Simulation summary

- SrO2(001) covered by ZrRu(110): r²SCAN+rVV10 with HSE06 band edges (remark: this method failed a lab check: a barrier's change between two metals on one substrate) n-SBH 2.48 eV, p-SBH 2.23 eV
- ZnAl2O4(110) covered by V(110): r²SCAN+rVV10 with HSE06 band edges (remark: this method failed a lab check: a barrier's change between two metals on one substrate) n-SBH 1.57 eV, p-SBH 4.47 eV
- P6/mmm ZrB2(10-11) on R-3m BaTiF6(01-12): r²SCAN+rVV10 with HSE06 band edges (remark: this method failed a lab check: a barrier's change between two metals on one substrate) n-SBH 0.663 eV, p-SBH 5.98 eV
- Sc2Si2O7(010) covered by TaNi2(001): r²SCAN+rVV10 with HSE06 band edges (remark: this method failed a lab check: a barrier's change between two metals on one substrate) n-SBH 2.36 eV, p-SBH 4.03 eV